First-principles data

According to DFT-PBEsol, an added S atom in cobalt disilicide (space group Fm-3m) (having replaced one Co by kick-out, that Co pushed off its site) (remark: not checked against measurements; probably only metastable against splitting into two defects) has a relative formation energy of S (most stable site = 0) under extreme Co-rich conditions, at which a native defect forms at no energy cost of 1.13 eV, a relative formation energy of S (most stable site = 0) under extreme Si-rich conditions, at which a native defect forms at no energy cost of 1.42 eV and a relative formation energy of S (most stable site = 0) at chemical potentials midway between the two limits of 0.99 eV.